Simulation summary

| Compound | Symmetry | Case | Theory | Remark | Result | experiment |
|---|---|---|---|---|---|---|
| Ba5In3HfNb3O18 | C2/m | neutral In vacancy, In-rich | DFT (r2SCAN) | - | E_form 0.44 eV | - |
| rhombohedral LaGaO3 | R-3c | - | hybrid DFT (HSE06) | - | computed direct band gap 5.63 eV; density ρ 7.26 g/cm3 | LaGaO3 (orthorhombic perovskite, Pnma): band gap 4.4 eV; LaGaO3 (perovskite, Pnma): density 7.208 g/cm³ (from unit-cell volume) |
| dysprosium sulfide fluoride (DySF) | P4/nmm | - | hybrid DFT (HSE06) | 4f levels left out | computed band gap E_g 2.16 eV | - |
| LiLaO2 | P21/c | - | DFT (PBEsol) | - | formation energy per atom -2.86 eV/atom | - |
| Hf6Pd7Al16 | Fm-3m | - | DFT (r2SCAN) | - | atomic volume 16.1 Å³/atom | - |
| Eu3Ni7B2 | R-3m | - | DFT (r2SCAN) | - | computed band gap E_g 0.00 eV | - |
| strontium pernitride (SrN2) | I4/mmm | - | hybrid DFT (HSE06) | - | computed band gap E_g 0.91 eV | - |
| NbMn6Ge6 | P6/mmm | - | DFT (r2SCAN) | - | density ρ 7.88 g/cm3; energy of cohesion 3.96 eV/atom; DOS at the Fermi level 0.243 per eV per atom | - |
| Bi2MgO5 | Pbca | - | DFT (r2SCAN) | - | formation energy per atom -1.54 eV/atom | - |
| Tm2CS | R-3m | - | r2SCAN+rVV10 | - | shear modulus G 93 GPa; tensile modulus 224 GPa | - |
| RuOF2 | Cc | - | DFT (r2SCAN) | - | density ρ 5.41 g/cm3; decomposition energy ΔE_d (compound minus competing phases) -4 meV per atom; energy of cohesion 4.38 eV/atom | - |
| BaSc8As5Se5 | P2/m | - | DFT (r2SCAN) | - | surface energy of the most stable facet and termination 0.49 J/m2; electron work function for the energetically most favorable surface orientation and termination 0.92 eV | - |
| Cd2Cr3IrS8 | R-3m | (01-15) surface | DFT (r2SCAN) | may be polar | surface formation energy 0.98 J/m2 | - |
| SnCl4·3H2O | P21/c | - | hybrid DFT (HSE06) | - | computed band gap E_g 4.87 eV | - |
| GeS | Pmmn | - | r2SCAN+rVV10 | - | formation energy per atom -0.25 eV/atom | GeS (Pnma): formation enthalpy -69 kJ/mol (298 K) |
| LiYCo12Ni8AlB6 | F-43m | - | DFT (r2SCAN) | - | atomic volume 10.0 Å³/atom | - |
| SnGe3(SeO3)8 | R-3 | As_Se | the study of a defect (r2SCAN+rVV10, against HSE06's band edges, with one trapped carrier's self-interaction removed) | - | dopant formation energy at mid-gap 1.01 eV | - |
| Ni2Th7O12 | P-3m1 | - | DFT (r2SCAN) | - | shear modulus G 66 GPa; tensile modulus 177 GPa | - |
| K2VO3 | Cmce | - | hybrid DFT (HSE06) | - | computed band gap E_g 2.80 eV | - |
| Li4CdGe2Te2Se5 | Cc | - | derived from HSE06, and from the study of doping limits (r2SCAN+rVV10, against HSE06's band edges) | - | energy span from the hole-doping limit to the electron-doping limit 0.55 eV | - |
| Ba3AgCdS3F3 | Pmmn | - | DFT (r2SCAN) | - | net spin moment 0.00 μB/atom | - |
| BaAlGeN3 | Pmn21 | - | hybrid DFT (HSE06) | - | atomic volume 13.6 Å³/atom | - |
| V2Mo3O12 | C2/c | element: V | PBEsol+U+V (U and V by linear response) | - | DFT+U+V bandgap E_g (PBEsol functional) 3.47 eV | - |
| LiSm2SbO6 | P21/c | - | DFT (r2SCAN) | - | atomic volume 12.2 Å³/atom | - |